Computed values

H interstitial in low-density amorphous InGaZnO4 (5.53 g/cm³), 168-atom supercell, sample 5, E_F at the CBM, referenced to ½H2 / HISS (remark: a learned potential made the glass; not checked against measurements) / E_f at the most stable site (q = +1): -1.05 eV / defect formation energy at the lowest-energy site (q = -1, only the hydride counted for q = -1): -0.30 eV